{"compound": "Ga2SiS", "space_group": "I-42d", "system": "Ge incorporated on the Ga sublattice (Ge_Ga), 1 out of 20", "method": "PET-OMat-S (machine-learned potential)", "substitution energy E_sub [eV]": 0.88}
{"compound": "Ni2Ge", "space_group": "P63/mmc", "system": "Ga substituting for Ni (11-fold site), 1 in 24", "method": "HSE", "substitution energy E_sub [eV]": 1.22}
{"compound": "HfSrO3", "space_group": "Pnma", "system": "Bi incorporated on the Hf sublattice (Bi_Hf), 1 out of 8", "method": "r²SCAN", "remark": "doubtful", "substitution energy E_sub [eV]": 9.17}
{"compound": "Zr5Si3N", "space_group": "P63/mcm", "system": "Ge substituting for Si, 1 in 12", "method": "r²SCAN+SOC", "remark": "doubtful: it includes the strain energy of another functional's geometry", "substitution energy E_sub [eV]": -0.03}
{"compound": "SnAg2Ba5", "space_group": "Fmmm", "system": "Pd incorporated on the Ag sublattice (Pd_Ag), 1 out of 8", "method": "r²SCAN", "substitution energy E_sub [eV]": -0.72}
{"compound": "BiAg2O3", "space_group": "Pnn2", "system": "Zn incorporated on the Ag sublattice (Zn_Ag) (3-fold site), 1 out of 8", "method": "SOGGA", "remark": "doubtful: it includes the strain energy of another functional's geometry", "substitution energy E_sub [eV]": -1.84}
{"compound": "MnTiO4", "space_group": "I-4m2", "system": "Fe incorporated on the Mn sublattice (Fe_Mn), 1 out of 5", "method": "GGA-PBEsol", "remark": "doubtful: two programs disagree under PBEsol", "substitution energy E_sub [eV]": 1.78}
{"compound": "Sc3SbSe2", "space_group": "C2/c", "system": "S substituting for Se (site 1 of 2), 1 in 12", "method": "r²SCAN-L", "substitution energy E_sub [eV]": -0.59}
{"compound": "Bi4Ti", "space_group": "C2/c", "system": "Hf incorporated on the Ti sublattice (Hf_Ti), 1 out of 6", "method": "HSE", "substitution energy E_sub [eV]": 0.16}
{"compound": "ZrO2", "space_group": "P42/nmc", "system": "Zn incorporated on the Zr sublattice (Zn_Zr), 1 out of 8", "method": "SevenNet-l3i5 (machine-learned potential)", "remark": "doubtful", "substitution energy E_sub [eV]": 9.73}
{"compound": "delta-Cr", "system": "Sb substitutional (Sb_Cr) (14-fold site), 1 out of 32", "method": "GGA-PBEsol", "substitution energy E_sub [eV]": 1.30}
{"compound": "Sr2AuAg3Al4", "space_group": "C222", "system": "In substituting for Al (site 2 of 3), 1 in 12", "method": "SevenNet-0 (machine-learned potential)", "substitution energy E_sub [eV]": -0.11}
{"compound": "SnCu3", "space_group": "P63/mmc", "system": "Ta incorporated on the Cu sublattice (Ta_Cu), 1 out of 18", "method": "SCAN+rVV10", "remark": "doubtful: the cell isn't fully relaxed", "substitution energy E_sub [eV]": 1.29}
{"compound": "TaAgS3", "space_group": "Cmcm", "system": "Pt incorporated on the Ag sublattice (Pt_Ag), 1 out of 6", "method": "HSE", "remark": "doubtful: it includes the strain energy of another functional's geometry", "substitution energy E_sub [eV]": 1.20}
{"compound": "HgTe", "space_group": "F-43m", "system": "Sn incorporated on the Te sublattice (Sn_Te), 1 out of 16", "method": "SCAN+rVV10", "remark": "doubtful", "substitution energy E_sub [eV]": 0.83}
{"compound": "Cu2ZnSiSTe3", "space_group": "Cm", "system": "Sb substituting for Te (site 1 of 2), 1 in 12", "method": "r²SCAN+D3(BJ)-ATM", "substitution energy E_sub [eV]": 0.96}
{"compound": "ZnMg5", "space_group": "R32", "system": "Ga incorporated on the Zn sublattice (Ga_Zn), 1 out of 8", "method": "r²SCAN", "substitution energy E_sub [eV]": -0.19}
{"compound": "NbO", "space_group": "Pm-3m", "system": "Cl incorporated on the O sublattice (Cl_O), 1 out of 12", "method": "r²SCAN", "substitution energy E_sub [eV]": 5.32}
{"compound": "LaNaS2O8", "space_group": "P-1", "system": "Sr incorporated on the La sublattice (Sr_La), 1 out of 4", "method": "SevenNet-0 (machine-learned potential)", "substitution energy E_sub [eV]": 2.76}
{"compound": "Ag2S", "space_group": "Cmcm", "system": "Pt incorporated on the Ag sublattice (Pt_Ag) (6-fold site), 1 out of 16", "method": "HSE", "substitution energy E_sub [eV]": 0.96}
{"compound": "Y4C5", "space_group": "Pbam", "system": "La incorporated on the Y sublattice (La_Y) (5-fold site), 1 out of 16", "method": "HSE", "substitution energy E_sub [eV]": 0.47}
{"compound": "AlAu", "space_group": "I4/mcm", "system": "Zn incorporated on the Al sublattice (Zn_Al), 1 out of 16", "method": "GGA-PBEsol", "substitution energy E_sub [eV]": 0.66}
{"compound": "PdIn", "space_group": "Pm-3m", "system": "Be substituting for Pd, 1 in 16", "method": "TM", "remark": "doubtful: it includes the strain energy of another functional's geometry", "substitution energy E_sub [eV]": 2.29}
{"compound": "AlAgMg2Te4", "space_group": "I-42m", "system": "Cd incorporated on the Al sublattice (Cd_Al), 1 out of 5", "method": "LDA", "remark": "doubtful: it includes the strain energy of another functional's geometry", "substitution energy E_sub [eV]": 1.19}